First-principles data

Within r²SCAN, tetragonal Mn-Ag-Al compound Mn₂AgAl₃ (P4/mmm) (-1.5% axial strain in the [001] direction) is found to have a net spin moment of 0.97 μB/atom.
Within LAK, Pb3CdSe4 (I4/mmm) is found to have a calculated direct gap Eg,dir of 1.136 eV.